DFT results

compound; symmetry; system; theory; remark; result
Sn2GeSiO8; Cmm2; -1% biaxial strain in the (001) plane; rigid-ion Morse (force field); -; "total energy per atom referenced to zero strain 3.124 meV atom⁻¹; half-trace of the in-plane stress tensor (compression negative) -4.920 GPa"
CdCrO4; I41/amd; -; GGA-PBEsol; -; heat of formation -1.58 eV atom⁻¹
Li2NCl; P-6m2; -; WC; doubtful: it includes the strain energy of another functional's geometry; heat of formation -1.07 eV atom⁻¹
GaInSb2Te6; -; ultrathin sheet; HSE06+D3(BJ); doubtful: the step to a band edge, which was taken from another method's bands, may not hold here; conduction band minimum below the vacuum level 4.44 eV
NiAs-type CrTe; P63/mmc; +2.4% biaxial strain in the (11-20) plane, other dimensions held; SevenNet-l3i5 (machine-learned potential); -; "total energy per atom referenced to zero strain 9.011 meV atom⁻¹; half-trace of the in-plane stress tensor (compression negative) 2.515 GPa"
monoclinic Pt4SiGe3; Pm, no. 6; +3% biaxial strain in the (100) plane, other dimensions held; optB88-vdW; -; computed bandgap 0.00 eV
In2CO; Fd-3m; -; MACE-MPA-0 (machine-learned potential); -; "highest zone-center phonon frequency of the computed cell 540.8 cm^-1; relative energy vs. R-3m ordering -4.556 meV atom⁻¹"
trigonal AgCu2Au; P3m1, no. 156; -; GGA-PBEsol; -; "DOS within ~0.2 eV of E_F 0.297 states/eV per atom; average v_F 10.79 10⁵ m/s"
rutile NbO2; P42/mnm, no. 136; at 6 GPa; optB88-vdW; -; DOS within ~0.2 eV of E_F 0.466 states/eV per atom
InAlN2; P3m1; -; GGA-PBEsol; doubtful; ε(0) 10.9
WMoO6; P4/mmm; -; SevenNet-l3i5 (machine-learned potential); without LO-TO splitting; maximum zone-center phonon frequency (no LO-TO splitting) 930 cm^-1
InGaAlSb3; Cm; started as Cm (form 2); GGA-PBE; doubtful: it includes the strain energy of another functional's geometry; energy relative to the Cm phase (form 1) -5.36 meV atom⁻¹
Fe7Pt8Ni; Cmmm; -3% biaxial strain in the (001) plane; MACE-MPA-0 (machine-learned potential); -; "total energy per atom referenced to zero strain 28.64 meV atom⁻¹; half-trace of the in-plane stress tensor (compression negative) -11.21 GPa"
orthorhombic Zr3TiN4; Imma, no. 74; -; r2SCAN meta-GGA; -; "volumetric mass density 6.799 g/cm3; average distance from each atom to its closest neighbor 2.214 Å; lattice parameter a 4.520 Å; lattice parameter b 4.522 Å; cell parameter along the c axis 18.05 Å"
ZrTaTi2Si4; Pmm2; at 3 GPa; revTPSS; -; DOS within ~0.2 eV of E_F 0.530 states/eV per atom
Mn2SnMoO7; Cm; +1% biaxial strain in the (001) plane; DFT-LDA; doubtful: the gap is so narrow that the bands may be inverted; hole eff. mass (directional harmonic avg.) 1.629 m₀
orthorhombic HfTaTi2O8; Pmmm, no. 47; -; PET-OMat-S (machine-learned potential); without LO-TO splitting; maximum zone-center phonon frequency (no LO-TO splitting) 791 cm^-1
tetragonal Ti2Pt2GeSi; P-4m2, no. 115; +0.75% biaxial strain in the (001) plane; PW91; -; volume per atom 17.7 A^3/atom
orthorhombic CsO; Immm, no. 71; +1% uniaxial strain along [001]; GGA-PBEsol; -; "hole eff. mass (directional harmonic avg.) 1.515 m₀; total energy per atom referenced to zero strain 0.293 meV atom⁻¹; uniaxial stress σ (positive in tension) 0.455 GPa"
tetragonal Cs2LiInCl6; P4/mmm, no. 123; -; GGA-PBEsol; -; "lattice parameter a 5.140 Å; cell parameter along the c axis 10.55 Å; volumetric mass density 3.574 g/cm3; average distance from each atom to its closest neighbor 2.690 Å; distance from indium to the closest atom in its first coordination shell 2.405 Å; longest In–neighbour distance in the first coordination sphere 2.570 Å"
orthorhombic Zr2TiSiO8; Cmmm, no. 65; -3% uniaxial strain along [100]; HSE06 hybrid DFT; -; computed minimum direct band gap 3.339 eV
rocksalt MgS; -; +2.25% biaxial strain in the (111) plane; RPBE; -; average electron effective mass 0.35 m₀
orthorhombic BaTiO3; C2221, no. 20; +2.4% biaxial strain in the (001) plane, other dimensions held; GGA-PBEsol; -; "average distance from each atom to its closest neighbor 2.078 Å; distance from barium to the closest atom in its first coordination shell 2.786 Å; longest Ba–neighbour distance in the first coordination sphere 3.064 Å"
Ga4SeS3; -; ultrathin sheet, -0.8% uniaxial strain in its plane, at right angles to a shortest lattice vector; r2SCAN+D3(BJ); -; computed minimum direct band gap 2.940 eV